According to HSE06, Ta3B4 [Immm] has a mean density of states in a window of roughly ±0.4 eV centred on E_F of 0.232 states/eV per atom.
According to r2SCAN, a (110) film of La2AuGe (about 10 Å thick (on the ordered crystal's own axes), with Ce for the outermost La) has a net magnetic moment μ of 0.5 μB/atom.
According to mBEEF, a neutral selenium vacancy defect (Vac(Se)) (site 3 of 7) in Mo3Se7TaTe [#8] (vs. pure elements, 24 atoms/cell) (remark: doubtful: it includes the strain energy of another functional's geometry) has a formation energy E_f of 2.6 eV.
At the r2SCAN level, neutral antisite ruthenium on the titanium sublattice (Ru(Ti)) in Ba2O6RuTi [#123] (calculated in a cell of 40 atoms) shows a mean outward relaxation of the nearest neighbours around the defect of 0.010 Å and a maximum change in position of a host atom of 0.013 Å.
At the r2SCAN level, FeGeHf [#129] (remark: doubtful: the average over energy may be far from the value at the Fermi level itself, and can even change the other way) shows a mean density of states in a window of roughly ±0.4 eV centred on E_F of 0.598 states/eV per atom.
According to MACE-MPA-0 (machine-learned potential), Al4Ir2NiPt [#99] has a ΔE_f of -0.9 eV per atom.
According to LDA, a (010) thin film of C2TaZr (approximately 9 Å thick) has a mean density of states in a window of roughly ±0.2 eV centred on E_F of 0.200 states/eV per atom.
According to r²SCAN+D3(BJ)-ATM, TiV5 [Cmmm] has a mean density of states in a window of roughly ±0.2 eV centred on E_F of 1.598 states/eV per atom.
At the PBEsol level, neutral antisite lead on the potassium sublattice (Pb(K)) in CuK2N6O12Pb [#69] (calculated in a cell of 44 atoms) (remark: doubtful) shows a net spin magnetization integrated over the cell of 0.985 Bohr magnetons.
At the r2SCAN level, neutral antisite sulfur on the tin sublattice (S(Sn)) in a sheet of S4SnZr (calculated in a cell of 36 atoms) (remark: doubtful) shows a CBM depth below vacuum of 5.4 eV.
At the HSE06 level, CsI3Mg(10-10) surface [#194] (t_film = 7.0 Å) shows an average distance from each atom to its closest neighbor of 3.103 Å, a film thickness t from the outermost nuclear positions of 4.545 Å and a minimum interatomic distance of 2.879 Å.
According to r2SCAN, a neutral Sb-on-Au antisite in Cs2AuSb [Cmcm] (32-atom cell, from the pure elements) has a formation energy E_f of 0.7 eV.